- indium monophosphide (InP) [F4̄3m, cubic], [110] compression with full transverse and shear relaxation: DFT (r2SCAN) transverse strain along [001] at 0.8% compressive strain 0.4 %, transverse strain along [001] at 2% compressive strain 1.1 %, transverse strain along [001] at 4% compressive strain 2.1 %, transverse strain along [001] at 6% compressive strain 3.1 %, transverse strain along [001] at 8% compressive strain 4.0 %, transverse strain along [001] at 10% compressive strain 4.9 %
- atomic hydrogen adsorbed on iridium (111) with iodine preadsorbed at 5.8 atoms/nm², slab cell with a surface area of 1.03 nm²: rev-vdW-DF2 (remark: this method missed its lab check on clean surfaces) ΔE_f (vs. H₂(g)) -0.48 eV, E_ads − E_ads(clean surface), positive if weaker 0.02 eV
- pseudomorphic Fe overlayer on clean TiN(100): r²SCAN+rVV10 film strain from lattice mismatch, own BCC (100) reference (+ = tensile, − = compressive) 4.6 %
- zinc telluride (ZnTe) [F4̄3m, cubic], substitutional C on the Zn site (C_{Zn}): hybrid DFT (HSE06) shortest C–Zn bond length, q = -3 1.92 Å, Δr(C) from the lattice site, q = -3 2.61 Å
- elementary step CHCHCH* → C₂H₂* + CH* on NiAl(110) with mixed Al/Ni termination: r²SCAN+rVV10//rev-vdW-DF2 (remark: the same calculation in rev-vdW-DF2 missed its lab check) E_a from the adsorbed reactant 0.92 eV
- HF₂⁻ attack on SiF₃-H in water leading to Si–H cleavage, 3 additional explicit water molecules, 1 M etchant, associative mechanism: LC-ωPBE-D3(BJ)/SMD//B3LYP-D4 (remark: this method missed its lab check; no saddle was found, so a constrained structure stands in for it; in ωB97M-V/SMD it lies below a neighboring minimum, so is no barrier from that side) Gibbs free energy of the first transition state (Si-F bond formation) relative to the separated reactants at 25 °C 30.7 kJ mol⁻¹
- Cl-transfer step from adsorbed RuCl(CO)₃ to the Ru(0001) surface, RuCl(CO)₃* → Ru(CO)₃* + Cl*: r²SCAN+rVV10//rev-vdW-DF2 (remark: the same calculation in rev-vdW-DF2 missed its lab check) E_a from the adsorbed reactant 0.01 eV
- (314̄2) twin boundary of hexagonal close-packed Ti: DFT (r2SCAN) (remark: not checked against measurements) energy per unit area to cleave the defect-free crystal along the boundary planes 4.09 J/m2
- SiH2(NEt2)2 adsorbed on bare AlN(10-10), coverage 0.59 per nm², intact: ωB97M-V//r²SCAN+rVV10 (remark: not checked against measurements; partly dissociated, with a bond stretched by over 18%) binding energy to the surface (negative if bound) -4.74 eV
- amorphous InGaZnO4, Ga atom (neighbours O at 1.89, 1.89, 1.92 and 2.01 Å; H at 1.75 Å; nearest metal Ga at 2.95 Å; 1.75 Å from the defect) at interstitial H (charge -1; as H on metal; nearest metals Ga at 1.8 Å, In at 2.0 Å, Zn at 2.3 Å, Ga at 2.9 Å and In at 3.2 Å): r²SCAN ΔSCF (remark: not checked against measurements; a learned potential made the glass; usually not the lowest form at this charge; includes a lasting rearrangement of the glass; without the cell's charged background, about 0.2 eV higher per unit of positive charge) ΔBE(Ga 2p) relative to the Ga mean in the defect-free film -0.16 eV
- pristine (100) surface of TiN, reaction [C4H10O3P]* + Mo(cht)(CO)3 → [C4H10O3P]Mo(cht)(CO)2* + CO (Mo(cht)(CO)3 = tricarbonyl(cycloheptatriene)molybdenum) at a full inhibitor layer of butylphosphonic acid (bound by BuPO3H2 → PC4H10O3* + ½ H2; 5.6 per nm²), less one molecule per cell,, 1.78 nm² periodic slab, gas held at 10 Pa: transition-state theory on rev-vdW-DF2//r²SCAN+rVV10 (remark: not checked against measurements; a higher saddle may lie on the way; a spectator ligand has slipped on or left its metal; its electronic state is in doubt; with estimated vibrations) Arrhenius activation energy of the reaction from the adsorbed state at 250 °C 3.74 eV, log10 of the forward rate constant from the adsorbed state (s⁻¹) at 250 °C -25.2
- monolayer WS2 on a polar monolayer of CuInP2Se6, 2×2 on 1×1 cells, the polar layer strained to fit, as the polar layer's dipole switches from away from WS2 to toward it: HSE06-D3(BJ) on r²SCAN+rVV10 geometries (remark: not checked against measurements; probably too large, from the D3 term) energy change ΔE -3.70 meV/Å²
- gaseous Mg(OH)(OMe), name: hydroxo(methoxo)magnesium: ωB97M-V without VV10//ωB97X-D3(BJ) dipole moment 0.53 D
- trigonal tellurium [P3₁21, trigonal], interstitial Al atom (Alᵢ): DD-RSH-CAM (remark: an unsure finite-size correction; a lower state may be missing; spin-orbit coupling matters here, and is left out; this method missed its lab check) trap level E_t − E_v (+1/0) 0.35 eV, trap depth E_c − E_t (+1/0) 0.10 eV
- Cl/ZrSi₂(021) adatom layer (Si-terminated substrate, axes c < a < b), slab cell with a surface area of 0.92 nm²: RPBE//rev-vdW-DF2 (remark: not checked against measurements; the surface itself rearranges; lies above a mixture of thinner and denser layers in rev-vdW-DF2) average formation energy per adsorbate at a coverage of 7.6 nm⁻², relative to gas-phase Cl₂ -1.68 eV
- corundum (aluminium oxide), interstitial H atom (Hᵢ), charge state +1: DFT (r2SCAN) (remark: such values missed their lab check) initial-state O 1s ΔBE referenced to the defect-free host (1 atom, distance to defect center 2.6 Å, algebraic maximum over 3 nonequivalent sites at that distance) 0.60 eV, O 1s initial-state CLS (binding-energy scale, perfect-crystal reference) of one atom at a distance of 2.9 Å from the defect centre 0.33 eV, initial-state O 1s ΔBE referenced to the defect-free host (1 atom, distance to defect center 3.2 Å, algebraic minimum over 2 nonequivalent sites at that distance) 0.50 eV, O 1s BE shift vs. defect-free bulk in the initial-state approximation (single atom 3.2 Å from the defect centre, higher-valued of 2 environments at this distance) 0.63 eV, O 1s initial-state CLS (binding-energy scale, perfect-crystal reference) of one atom at a distance of 3.7 Å from the defect centre 0.52 eV
- rutile SnO2 [P42/mnm], Ga on Sn's site, in its lowest form at each charge: hybrid DFT (HSE06) (remark: not checked against measurements) defect relaxation volume for q = 0 -3.0 Å^3
- GeSi₃ [P4̄m2, tetragonal], substitutional Cu on the Ge site (Cu_{Ge}), ordered alloy: DD-RSH-CAM (remark: this method missed its lab check on levels) spectral width of the emission at T = 300 K (h⁺ capture, initial q = -1) 0.23 eV
- amorphous indium-gallium oxide (2:1 In:Ga), O atom (bonded to 2 In and 1 Ga; to 3 In and 1 Ga without the defect; 2.21 Å from the defect) at an O vacancy (charge +2; the missing O was bonded to 3 In and 1 Ga; nearest metals Ga at 2.1 Å, In at 2.4 Å, In at 2.6 Å, Ga at 3.2 Å and In at 3.3 Å): HSE06 on r²SCAN geometries (remark: such values missed their lab check; a learned potential made the glass; the sign means little, as η is near 1) electric quadrupole coupling constant C_Q of the O-17 nucleus -3.83 MHz
- scandium trialuminide (Al₃Sc) [Pm3̄m, cubic], substitutional Nb on the Al site (Nb_{Al}): DFT (r2SCAN) relaxation volume in a 216-site supercell 7.7 Å^3, shortest defect–Al distance 2.83 Å, Bader charge of the Nb defect atom -0.39 e
- monoclinic hafnium dioxide [P2₁/c, monoclinic], H–H complex (Hᵢ–Hᵢ), charge 0, atom: Hf with 2 H at 2.03 to 2.09 Å and 7 O at 2.07 to 2.25 Å, 2.0 Å from the defect: HSE06 ΔSCF on r²SCAN geometries (remark: such values missed their lab check, which had only other elements; the frozen core may make Hf's shifts 10 to 20% too large) ΔE_B(Hf 4f) relative to the perfect crystal -0.01 eV
- ditungsten nitride (W₂N) [I4₁/amd, tetragonal], interstitial Ta atom (Taᵢ): RPBE on r²SCAN geometries (remark: not checked against measurements; the host's order may not be its lowest; it pushes an atom of W off its site) heat of solution of Ta from bulk tantalum 7.09 eV
- metallic rhodium (Rh) [Fm3̄m, cubic], exchange of a solute Sb atom with a neighboring Rh vacancy, jump distance 2.69 Å, fractional displacement (0, 0.5, 0.5): LAK + a wind-force scattering model (remark: the same calculation in r2SCAN missed its lab check; its sign is often wrong in transition metals) K (= Z*_w·ρ, j ∥ jump direction, negative along the electron flow) 80 μΩ-cm
- β-Ga₂O₃(2̄01) slab in vacuum (4 cation layers, bulk space group C2/m), indexed with a = 12.2 Å, b = 3.0 Å, c = 5.8 Å, no adsorbates: r²SCAN+rVV10 (remark: not checked against measurements; the film left that phase as it relaxed, and what it became depends on the search) effective coordination number in cation layer 1 from the surface, averaged over both faces 4.5, effective coordination number in cation layer 2 from the surface, averaged over both faces 4.8